DFT results

Formula & Symmetry & Functional & ρλ figure of merit along the worst transport axis [×10⁻¹⁶ Ω m²] \\
\hline
FGeLaRu & P4/nmm & r²SCAN & 80.0 \\